With r2SCAN+rVV10, we obtain for the P21/c monoclinic phase of Hf₀.₅Zr₀.₅O₂ with Ti dopants occupying 6.25% of cation sites (lattice-matched to the polar phase's (111) plane under -1% biaxial strain, own minimum-energy orientation, cation disorder from a single Hf₁₅Zr₁₅Ti₂O₆₄ SQS) (remark: the monoclinic phase is strongly distorted) a mean Bader charge on Ti atoms of 2.36 e, a mean Bader charge on Hf atoms of 2.73 e, a mean Bader charge on Zr atoms of 2.69 e and a mean Bader charge on O atoms of -1.34 e.
With r2SCAN+rVV10, we obtain for the P21/c monoclinic phase of HfO₂ with Ti dopants occupying 6.25% of cation sites (lattice-matched to the polar phase's (111) plane under +1% biaxial strain, own minimum-energy orientation, cation disorder from a single Hf₃₀Ti₂O₆₄ SQS) (remark: the monoclinic phase is strongly distorted) a mean Bader charge on Ti atoms of 2.37 e, a mean Bader charge on Hf atoms of 2.73 e and a mean Bader charge on O atoms of -1.36 e.
With r2SCAN+rVV10, we obtain for the P21/c monoclinic phase of ZrO₂ with Ti dopants occupying 6.25% of cation sites (lattice-matched to the polar phase's (001) plane under +1% biaxial strain, own minimum-energy orientation, cation disorder from a single Zr₃₀Ti₂O₆₄ SQS) a mean Bader charge on Ti atoms of 2.34 e, a mean Bader charge on Zr atoms of 2.68 e and a mean Bader charge on O atoms of -1.33 e.